Simulation summary

aqueous [TaO(OH)3(H2O)2], distorted octahedral, singlet; B3LYP-D4/C-PCM with no outer waters; bond distance between tantalum and the oxo oxygen: 1.771 Å; minimum Ta–OH bond distance: 1.960 Å; longest Ta–OH bond length: 1.981 Å; shortest Ta–O(aqua) bond length: 2.268 Å; d_max(Ta–OH2): 2.445 Å